Q: What does LDA give for Mo$_2$N [I4$_1$/amd, no. 141] ((001) in-plane biaxial strain of +1.2%)?
A: The density of states within about 0.2 eV of the Fermi level is 0.677 states/eV per atom.

Task: estimate the PET-OMAD-S (machine-learned potential) result for Rb$_3$CuO$_2$ [R$\bar{3}$c, no. 167] (sheared by +2.25% between the [0001] and [11$\bar{2}$0] axes).
Answer: energy relative to the unstrained cell 0.379 meV/atom and shear stress 0.234 GPa

Task: estimate the PET-OMat-S (machine-learned potential) result for Hf$_2$ZrC$_3$ [Cmcm, no. 63] (-2.4% (001) biaxial strain, out-of-plane dimension fixed).
Answer: energy relative to the unstrained cell 28.45 meV/atom and mean in-plane stress, positive in tension -15.93 GPa

Task: estimate the SevenNet-0 (machine-learned potential) result for Ba$_2$HfPbO$_6$ [P4/mmm, no. 123].
Answer: shear modulus (Hill average) 76.77 GPa, Young's modulus (Hill average) 190.9 GPa, elastic constant C11 243.0 GPa, elastic constant C12 63.12 GPa, elastic constant C13 64.17 GPa and elastic constant C33 246.8 GPa